DFT results

## WF$_6$/TiC(100), clean surface, adsorbed as the whole molecule, 0.82 per square nanometre
vdW-DF2 results
remark: at best metastable, as a reacted form is lower in r2SCAN+rVV10
shortest bond from adsorbate W to surface C: 2.04 Å